Simulation summary

Formula; Space group; System; Functional; Remark; Result
acid–base equilibrium [La(C3H3O4)(H2O)8]²⁺ ⇌ H⁺ + [La(C3H2O4)(H2O)8]⁺ in aqueous medium; -; ligand, in any protonation state: malonate; PBE0-D3(BJ)/SMD//B3LYP-D4 with no outer waters and a literature proton hydration energy; "the same calculation in ωB97M-V/SMD missed its lab check; the method's mean absolute error on like measurements is 4.1 log units"; −log Ka at 25 °C 4.4
bare InP(110); -; band of the antisymmetric Mo-O stretch of O bonded to In and Mo (one mode per cell) at the reacting site after the step MoO2Cl2 → MoO2Cl* + Cl*, 1.5 nm² cell; PBEsol; the product may have lower forms; harmonic frequency 863 1/cm
gas-phase dissociative ionization e⁻ + PhNMe2 → Ph + NMe2⁺ (rearranged) + 2 e⁻; -; parent molecule: N,N-dimethylaniline; B2GP-PLYP-D3(BJ)//ωB97X-D3(BJ); this method's mean absolute error is over its lab check's limit; thermodynamic threshold energy at 0 K 9.73 eV
the first intermediate in the aqueous cleavage of the Si-C bond of SiF3-C(SiH3)3 (a cluster model of SiC or SiCO) by F⁻; -; "3 further explicit waters, etchant at 1 mol/L, associative path; at this point: adduct"; ωB97M-V/SMD//B3LYP-D4; -; "WBI of the Si–C bond to the leaving group 0.72; central Si atomic charge (IAO) 1.93 e; IAO charge q(C) of the leaving atom -1.45 e"
GaSb; F-43m; in shear on (001) along [110], other stresses relaxed; r2SCAN; -; "strain along the plane normal under 21% shear 3.4 %; strain along the plane normal under 24.5% shear 4.3 %; strain along the plane normal under 28% shear 5.2 %; strain along the plane normal under 31.5% shear 6.1 %; strain along the plane normal under 35% shear 6.6 %"
tetragonal (P42/nmc) HfO2 with Ba on 6.25% of the cation sites and compensating vacancies on 3.12% of the O sites; -; clamped to the polar phase's (111) plane at 0% biaxial strain, in its own lowest orientation, one quasi-random Hf30Ba2O62 cell; PBEsol; "not checked against measurements; the tetragonal cell is distorted, and is tetragonal only on average"; mean optical dielectric constant 5.06
amorphous mixed oxide of indium, gallium and zinc in the atomic proportions 1:3:6; -; "O atom (bonded to 1 Ga and 3 Zn; 3.55 Å from the defect) at an O vacancy (charge +2; the missing O was bonded to 2 Ga and 2 Zn; nearest metals Zn at 2.1 Å, Ga at 2.5 Å, Zn at 2.5 Å, Ga at 3.3 Å and Ga at 3.3 Å)"; r2SCAN; "not checked against measurements; a learned potential made the glass; includes a lasting rearrangement of the glass; without the cell's charged background, about 0.2 eV higher per unit of positive charge; with the core hole its sign may differ"; "ΔEB(O 1s, initial state) with respect to the pristine-film O average -0.30 eV; O 1s binding energy shift in the initial-state approximation, relative to the same atom without the defect -0.41 eV"
Ga2O3 in the amorphous state; -; one triplet O2 molecule, site of lowest insertion energy in one supercell, nearest atom of the unperturbed glass 2.08 Å from its center, tightest contact O–O 2.57 Å; r²SCAN+rVV10; "not checked against measurements; a learned potential made the glass; the search can miss sites where the gas takes an electron or reacts"; "solution energy (relative to the free gas, negative if bound) 0.57 eV; zero-point correction to the dissolution energy 0.05 eV"
α-cristobalite SiO2(101) with 4.9 single silanols per nm²; -; band of the O-H stretch of hydrogen-bonded OH bonded to Si (one mode per cell) at the reacting site after the step Hf-O-H* + TiCl4 → Hf-O-TiCl3* + HCl (earlier: HfCl4 binds at O-H and loses Cl as HCl, then H2O replaces the grafted group's Cl with OH, releasing HCl (three times)), 1.6 nm² cell; PBEsol; "such values missed their lab check in r2SCAN+rVV10; the product may have lower forms"; harmonic frequency 3296 1/cm
gas-phase reaction BCl3 + PH3 → BCl2PH2 + HCl; -; -; r²SCAN-D4//ωB97X-D3(BJ); -; 298 K reaction enthalpy 58.0 kJ/mol
Mo(N(CH3)2)4(NH3)* → Mo(N(CH3)2)4* + NH3* on Mo/N-terminated β-Mo2N(001); -; -; optB88-vdW//rev-vdW-DF2; "the same calculation in rev-vdW-DF2 missed its lab check; the barrier may be far too high, as the path may not begin at the reactant's lowest pose; no saddle, as the path falls straight to the products; further bonds break past the saddle"; maximum energy along the proposed reaction path, relative to the adsorbed reactant 0.28 eV
the aqueous cleavage of the Si-O bond of Si(CH3)(OH)2-OSiH3 (a cluster model of a low-k organosilicate) by water; -; 6 further explicit waters, in pure water, associative path; r²SCAN-D4/SMD//B3LYP-D4; "this method missed its lab check; the change with temperature is unreliable"; "log10 of the per-bond transition state theory rate in s⁻¹ at 80 °C in pure H2O -1.6; log10 of the per-bond transition state theory rate in s⁻¹ at 160 °C in pure H2O -0.9"
Mo-site Bi in free-standing 2H-MoSe2 single layer; -; -; HSE06; "a lower bound, as the guest's own compounds aren't counted; not checked against measurements"; "neutral defect formation energy under Mo-rich conditions, with μ_Bi referenced to solid Bi 5.65 eV; neutral defect formation energy under Se-rich conditions, with μ_Bi referenced to solid Bi 3.34 eV"
gas-phase reaction Ga(CH3)3 + CH3SH → Ga(CH3S)(CH3)2 + CH4; -; -; CCSD(T)//ωB97X-D3(BJ); "the same calculation in ωB97M-V missed its lab check on activation energies; its basis overbinds saddles with such heavy atoms, so the barrier is probably too low"; Δ‡H at 298 K (singlet PES, referenced to separated reactants) 41.2 kJ/mol
the product complex of the gas-phase silylation Cu(dmap)2 + Si2H6 → Cu(SiH3)(dmap) + SiH3OCH(CH2N(CH3)2)(CH3); -; "doublet; dmap: 1-dimethylamino-2-propoxide"; r²SCAN-D4//ωB97X-D3(BJ); not checked against measurements; ΔH_298 with respect to the isolated reactants -58.7 kJ/mol
amorphous InGaO_x (In/Ga = 1/2); -; "O atom (bonded to 1 In and 2 Ga; 3.19 Å from the defect) at an O vacancy (charge 0; the missing O was bonded to 2 Ga; nearest metals Ga at 1.6 Å, Ga at 1.7 Å, Ga at 2.6 Å, In at 3.3 Å and In at 3.5 Å)"; r2SCAN; "such values missed their lab check; a learned potential made the glass"; "¹⁷O quadrupolar coupling constant C_Q 5.08 MHz; asymmetry parameter of the nuclear quadrupole interaction 0.31"